Simulation summary

Compound; Case; Functional; Remark; Stacking energy ΔE_stack relative to the AbC AcB registry [meV per unit cell]; vdW gap d_vdW (atomic plane to atomic plane) [Å]
AbC CbA-stacked bilayer SnSe2 with antiparallel layer orientation; at +2% biaxial strain, sites lettered from the bottom, anions in capitals; LDA; not checked against measurements; 138.10; 3.745